According to hybrid DFT (HSE06), a neutral potassium vacancy in hexagonal KCuS [P63/mmc] (24-atom supercell, referenced to the pure elements) (remark: doubtful: it includes the strain energy of another functional's geometry) has an E_f of 1.97 eV.
According to DFT (r2SCAN), chalcopyrite BeSiP2 has an enthalpy of formation of -0.45 eV/atom.